compound  symmetry  case  method  result
FeMnScB₂  I4̄m2  -  DFT-r2SCAN  density of electronic states g(E) within roughly 0.4 eV on either side of the Fermi level 0.453 states/eV per atom; near-EF spin polarization 7.10 %; largest single-site spin moment (m_max) 2.051 μ_B
Al₅Co  I4/mcm  Mn on the Co site (Mn(Co)), 1 in 4  DFT-PBEsol  density of electronic states g(E) within roughly 0.4 eV on either side of the Fermi level 0.446 states/eV per atom; near-EF spin polarization -8.77 %; net spin magnetization integrated over the cell 0.874 μ_B; largest single-site spin moment (m_max) 0.767 μ_B